{"compound": "stepped silicon (001)-(2×1) surface, rebonded SB edge structure, all other surface sites capped by H", "system": "reaction SiH3Cl(g) → SiH3* + Cl* (dissociative adsorption) at the two atoms of the upper terrace's last dimer (bare Si and bare Si), surface supercell of 4.73 nm²", "method": "rev-vdW-DF2//r²SCAN+rVV10", "remark": "r2SCAN+rVV10 missed its lab check on barriers", "ΔE‡ (from the adsorbed state) [eV]": 0.16, "ΔE‡ measured from the infinitely separated reactants [eV]": -0.15, "reverse reaction barrier [eV]": 2.04, "overall barrier height, largest energy difference between any state and a later, higher one [eV]": 0.16}
{"compound": "model SiOCH: methylated a-SiO2, 2.8 Si-CH3 nm⁻², 1.4 OH nm⁻²", "system": "reaction O-H* + HfCpCl3 → O-HfCl3* + CpH (HfCpCl3 = trichloro(cyclopentadienyl)hafnium), supercell area of 1.45 nm²", "method": "HSE06-D3(BJ)//r²SCAN+rVV10", "remark": "r2SCAN+rVV10 missed its lab check on barriers; one patch of a glass that a learned potential made; the slab may have a lower form", "barrier height measured from the adsorbed state [eV]": 1.28, "transition-state level, with the zero of energy at the separated reactants [eV]": 0.38}